At the r2SCAN+rVV10 level, the band of the bend of SiH bonded to three Si (4 modes per cell) at the reacting site before the step Cl* + H* → HCl(g) (at two bonded surface atoms (Si-Cl and Ge-H)) on otherwise H-covered Si(110) (1.3 nm² cell) shows a harmonic wavenumber of the band's lowest mode of 609 cm-1 and a harmonic wavenumber of the band's highest mode of 642 cm-1. At the r2SCAN+rVV10 level, the band of the rock of CH3 bonded to N (the 3rd highest in wavenumber of 3 such; 4 modes per cell) at the reacting site after the step N-H* + SiMe2(NMe2)2 → N-SiMe(NMe2)2* + CH4 on β-Si3N4(0001) covered with NH2 (6.0 nm⁻²) and NH (6.0 nm⁻²) (lateral cell size 1.5 nm²) (remark: such values missed their lab check in r2SCAN+rVV10; the product may have lower forms) shows a harmonic wavenumber of the band's lowest mode of 1083 cm-1 and a harmonic wavenumber of the band's highest mode of 1123 cm-1. According to r2SCAN+rVV10, the band of the bend of CH bonded to two C (the 4th highest in wavenumber of 6 such; 2 modes per cell) at the reacting site after the step O-H* + SiPh(OMe)3 → O-SiPh(OMe)2* + MeOH on SiO2 (amorphous, surface OH: 4.1 nm⁻²) (lateral cell size 1.5 nm²) (remark: such values missed their lab check in r2SCAN+rVV10; one small patch, and a learned potential made the glass; the product may have lower forms) has a harmonic wavenumber of the band's lowest mode of 998 cm-1 and a harmonic wavenumber of the band's highest mode of 1026 cm-1. According to r2SCAN+rVV10, the band of the rock of GeH3 bonded to Ge (2 modes per cell) at the reacting site after the step GeH4(g) → GeH3* + H* (at two bonded surface atoms (bare Ge and bare Ge)) on otherwise hydrogen-terminated Ge(110) surface (lateral cell size 1.4 nm²) (remark: the product may have lower forms) has a harmonic wavenumber of the band's lowest mode of 454 cm-1 and a harmonic wavenumber of the band's highest mode of 463 cm-1. At the r2SCAN+rVV10 level, the band of the antisymmetric C-H stretch of CH3 bonded to O (5 modes per cell) at the reacting site after the step O-H* + Hf(OMe)4 → O-Hf(OMe)3* + MeOH on hydroxylated α-Al2O3(0001) (15.3 bridging OH/nm²) (lateral cell size 1.4 nm²) (remark: such values missed their lab check in r2SCAN+rVV10; the product may have lower forms) shows a harmonic wavenumber of the band's lowest mode of 2997 cm-1, a harmonic wavenumber of the band's highest mode of 3027 cm-1, a harmonic wavenumber (as seen by a field normal to the surface) of 3004 cm-1 and a harmonic wavenumber (as seen by a field parallel to the surface) of 3019 cm-1. At the r2SCAN+rVV10 level, the band of the symmetric N-H stretch of weakly hydrogen-bonded NH2 bonded to Al (3 modes per cell) at the reacting site after the step N-H* + HfCl4 → N-HfCl3* + HCl on AlN(10-10) with 1 ML NH2 atop surface Al and 1 ML H atop surface N (one per site) (lateral cell size 0.9 nm²) (remark: noisy force constants; the product may have lower forms) shows a harmonic wavenumber of the band's lowest mode of 3468 cm-1 and a harmonic wavenumber of the band's highest mode of 3480 cm-1. According to r2SCAN+rVV10, the band of the antisymmetric Ir-O stretch of O bonded to three Ir (8 modes per cell) on Ir(111), with a quarter layer of O in fcc hollows (2×2) (1.0 nm² cell) (remark: such values missed their lab check in r2SCAN+rVV10) has a harmonic wavenumber of the band's lowest mode of 407 cm-1 and a harmonic wavenumber of the band's highest mode of 418 cm-1.